Calculated properties

When the O-atom transfer Pt(CH$_{3}$)$_{2}$(CO)$_{2}$(g) + N$_{2}$O(g) → PtO(CH$_{3}$)$_{2}$(CO)$_{2}$(g) + N$_{2}$(g) is calculated with ωB97X-D3(BJ), the atomic charge of Pt in the first reactant from Hirshfeld population analysis is 0.27 e, the second reactant's reacting N–O bond length is 1.18 Å, the Mayer bond order (MBO) of the reactive N–O bond in the second reactant is 1.74 and the N Hirshfeld charge (reaction site, second reactant) is 0.22 e.